Ca2Cu3ZnAs4 (space group P-4m2, #115) by DFT (r2SCAN) → DOS(E_F) 0.12 per eV per atom
HgCd2Se2S (space group Cmc21, #36) by r2SCAN + SOC → valence-band spin-orbit splitting Δ_SO 0.20 eV, VB spin splitting 0.00 meV, α (VB spin splitting) 0.08 eV Å, conduction band spin-splitting energy 0.00 meV, linear spin-splitting coefficient of the conduction band 0.22 eV Å
MoIr5 (space group P-62m) by DFT (r2SCAN) → bulk modulus 367 GPa
HoCoC2 (space group Amm2, #38) by DFT (r2SCAN) → color coordinate L* 65, a* value 5, CIELAB b* -6, CIELAB chroma C* 7
Li4Ni3Mn(PO4)4 (space group Pm) by r2SCAN+U → electron effective mass m* 8.80 m0
Tl2CrBr4 (space group I4/mmm) by r2SCAN+U+rVV10 → heat of formation -0.93 eV atom⁻¹
LaIBr2 (space group Cmcm) by r2SCAN+rVV10 → electron DOS mass m_de 1.2 m0, effective conduction band density of states (300 K) 3.2e+19 cm⁻³, E_CB2 − E_CB1 0.20 eV, hole mass 1.1 m0, DOS effective mass m*_DOS (holes) 1.3 m0, effective DOS N_v (T = 300 K) 3.6e+19 cm⁻³
V4W3Rh (space group Pmmm) by DFT (r2SCAN) → DOS(E_F) 0.63 per eV per atom
Sr2Ag5Ga4 (space group Fmmm, #69) by DFT (r2SCAN) → unscreened Drude ħω_p 4.06 eV, minimum Drude plasma frequency over polarization directions 3.73 eV, energy of the lowest plasmon mode 9.82 eV, plasmonic quality factor −ε_1/ε_2 at 633 nm 0.73, fraction of incident sunlight absorbed by an opaque specimen 33 %, visible transmittance T_vis at a film thickness of 10 nm 29 %
K2Zn3RhF12 (space group C2/m, #12) by DFT (r2SCAN) → F 2p PDOS per atom integrated over occupied states 5.7, occupied F 2p band centre relative to E_F -3.62 eV
Na4Sc3AsS8 (space group R-3m, #166) by DFT (r2SCAN) → electron DOS mass m_de 1.8 m0, effective conduction band density of states (300 K) 6.2e+19 cm⁻³, E_CB2 − E_CB1 0.00 eV, hole mass 1.2 m0, DOS effective mass m*_DOS (holes) 5.7 m0, effective DOS N_v (T = 300 K) 3.4e+20 cm⁻³
Ba2P3 (space group P21/c, #14) by r2SCAN+rVV10 shifted to the HSE06 gap → calculated offset of the absorption onset above the band gap 0.21 eV, direct absorption onset at α = 10 μm⁻¹ 2.06 eV, direct absorption coefficient at 589 nm 12 per μm, ideal solar cell efficiency for a 0.5 μm thick absorber with direct absorption only 25.6 %